Computed values

Calculations on NbPdPt (space group Imm2) with DFT-r2SCAN yield a ρ_calc of 13.91 g/cm^3, an energy above the lowest-energy combination of other phases of 23 meV/atom, a cohesion energy of 6.01 eV atom⁻¹ and a DOS(E_F) of 0.58 per eV per atom.

With DFT-r2SCAN, we obtain for Ti6BePb2 (space group P-62m) (remark: the magnetic order is undecided) a magnetic moment per atom of 0.01 μB/atom.

With DFT-HSE06, we obtain for GaAlN2 (space group P-4m2) an average volume per atom of 10.9 Å³/atom.

Calculations on LiNiSn2 (space group P-3m1) with DFT-r2SCAN yield a ρ_calc of 6.27 g/cm^3, a cohesion energy of 3.39 eV atom⁻¹ and a DOS(E_F) of 0.414 per eV per atom.